compound  space group  system  theory  remark  result
gas-phase dissociative ionization e⁻ + SnEtCl3 → SnCl3⁺ + C2H5 + 2 e⁻  -  -  CCSD(T)//ωB97X-D3(BJ)  not checked against measurements  thermochemical threshold energy at 0 K 11.50 eV
TiO2  I41/amd  anatase structure, in tension along [100], other stresses relaxed  r²SCAN  past the first instability in r2SCAN; on a coarse k-mesh that may miss the band edges  band gap (at r2SCAN's highest stress) 2.63 eV
Al(CH3)2Cp adsorbed on Al/Ru-terminated RuAl(110)  -  -  optB88-vdW//rev-vdW-DF2  the same calculation in rev-vdW-DF2 missed its lab check; an adsorbate's ring lies on the surface, and has nearly left its metal; some starts fell apart, so it may be short-lived  formation energy (against Al(CH3)2Cp(g)) -2.82 eV; formation energy (against Al(s), CH4(g) and H2(g)) 4.02 eV
gas-phase ligand exchange CoCl2 + Al(N(CH3)2)3 → Co(N(CH3)2)Cl + Al(N(CH3)2)2Cl  -  -  r2SCAN-D4//ωB97X-D3(BJ)  not checked against measurements  reaction enthalpy at 298 K -17.2 kJ/mol
the aqueous cleavage of the Si-Si bond of SiH2(SiH3)-SiH3 (a cluster model of silicon) by OH⁻  -  4 further explicit waters, etchant at 1 mol/L, associative path  r2SCAN-D4/SMD//B3LYP-D4  this method missed its lab check; the change with temperature is unreliable  log10 of the Eyring rate per bond in s⁻¹ (80 °C, 1 mol/L of etchant) 2.2
reaction CH2CHCH2* → CH2CCH2* + H* on Ni-terminated δ-Ni2Si(100) (axes b < a < c) precovered with 1.9 Cl per nm²  -  slab area 1.05 × 10⁻¹⁴ cm² per cell  r2SCAN+rVV10//rev-vdW-DF2  the same calculation in rev-vdW-DF2 missed its lab check on clean surfaces' barriers  activation barrier from the adsorbed reactant 1.28 eV; energy of the transition state less that on the clean surface, both relative to the gas 0.19 eV
dissociative attachment of an electron to the isolated 1:1 tetrahydrofuran adduct of W(CO)4 to give the W(CO)4⁻ anion and free THF  -  thf: tetrahydrofuran  PBE0-D3(BJ)//ωB97X-D3(BJ)  not checked against measurements  thermochemical threshold energy at 0 K -0.50 eV
SiHI2 adsorbed on Ni/Si-terminated NiSi(111) precovered with 1.7 CH2CHCH2 per nm²  -  1.16 nm² cell  RPBE//rev-vdW-DF2  the same calculation in rev-vdW-DF2 missed its lab check on clean surfaces; an adsorbed state may be short-lived  formation energy (against HI(g), SiH4(g) and H2(g)) -1.52 eV; change in adsorption energy from the clean surface (positive if weaker) 0.15 eV
amorphous GeO2 with one added Ni atom  -  mean of per-cell minimum-energy sites  PBEsol on r2SCAN geometries  not checked against measurements; a learned potential made the glass; charge or spin leaves the guest in some cells  transition level above valence band (0/-1) 3.27 eV
interstitial H atom in the vicinity of the a-La2O3/a-HfO2 interface  -  site in a-La2O3 at 6.3 Å from interface no. 2, bound to 1 O in the +1 state and to 4 La in the -1 state  r²SCAN  one site in one model; a metastable level in HSE06; the H stays a proton, with its electrons on the stack's own atoms; its depth differs with its charge; the same calculation in HSE06 missed its lab check  transition level above valence band of amorphous La2O3 (0/-1) 1.43 eV
Si(100)-2×1 with the dangling bond of every dimer atom saturated by one Cl  -  etch step Cl(g) → Cl (on the site's own Si), with the surface's Ge-Si parted (the first reaction of Cl• near the Si-Si back bond of (*Ge)(*Si)SiCl2; once the site has reacted with 1 Cl2; Ge in place of one of the site's Si neighbours), simulation box with 1.18 nm² in-plane area  r2SCAN+rVV10  includes the strain of a crowded layer  zero-point correction to the activation barrier (from the adsorbed state) 0.00 eV
hafnium silicate  No. 141  Cu-for-Hf substitution  G0W0@r2SCAN + r2SCAN relaxation energies  less sure for a partly filled d or f shell; an unsure finite-size correction; the host's gap may be too narrow; a doubtful quasiparticle; not converged with the cell's size; not checked against measurements  transition level above valence band (-2/-3) 6.70 eV
fluorinated bixbyite In2O3(111) with 3.4 F/nm²  -  top In atom (originally bonded to 3 O and 3 F) carrying 1 CH3COO (the surface has 1 F fewer), periodic surface cell, 1.78 nm² in area  r2SCAN+rVV10  a state may be metastable  Bader charge of the In atom 2.00 e; total Bader charge of the ligands -0.67 e; outward displacement of the In atom -0.04 Å; length of the In atom's shortest bond to the surface 2.09 Å; number of the In atom's remaining bonds to the surface 5
a single W adatom on Ta(110) with Ru in a quarter of its top layer  -  -  r2SCAN+rVV10  the added element's arrangement is assumed  distance to the nearest Ru atom (at its lowest site) 2.37 Å; height above the clean surface's outermost atom (at its lowest site) 1.32 Å; Bader charge (at its lowest site) -0.47 e; magnitude of its Hirshfeld spin moment (at its lowest site) 0.00 μB
an O vacancy with added 2 F near the interface of SiO2 on the polar faces of 4H-SiC  -  0.7 Å into the amorphous SiO2 from interface 2, the C face, (000-1), of 4H-SiC against SiO2  HISS  one site in one model; not checked against measurements  binding energy (positive if bound) relative to 2 free F atoms (charge 0 before and after) 8.72 eV; binding energy (positive if bound) relative to 2 free F atoms (Fermi level at the VBM of 4H-SiC) 8.72 eV; binding energy (positive if bound) relative to 2 free F atoms (Fermi level at mid-gap of 4H-SiC) 8.72 eV
cobalt disilicide  No. 225  Pd impurity, rich limits from the elemental reference phases or the onset of spontaneous vacancy formation, neglecting secondary compound phases  RPBE on r2SCAN geometries  the same calculation in r2SCAN missed its lab check; this route is in doubt  equilibrium activation energy of diffusion by Si vacancies, from its most stable site (Co-rich) 2.75 eV; equilibrium activation energy of diffusion by Si vacancies, from its most stable site (Si-rich) 4.61 eV